amorphous multicomponent oxide with In, Ga and Zn cations in a mole ratio of 4:1:1, Zn atom (bonded to 4 O; 3.50 Å from the defect) at interstitial H (charge -1; as a hydroxyl; nearest metals Ga at 2.5 Å, Zn at 2.7 Å, In at 2.7 Å, Zn at 3.1 Å and In at 3.2 Å) by r2SCAN meta-GGA (remark: such values missed their lab check; a learned potential made the glass; it may ionize in a larger cell; metals trap two of the electrons, and in HSE06 such forms are almost never as stable as charge +1) => QCC C_Q for Zn-67 33.8 MHz, quadrupolar asymmetry parameter ηQ 0.79